Computed values

Within PET-OMAD-S (machine-learned potential), a nanosheet of PtPdSe₂TeS is found to have a mixing energy relative to isostructural PtPdSe₂S₂ and PtPdSe₂Te₂ sheets of 9.815 meV atom⁻¹.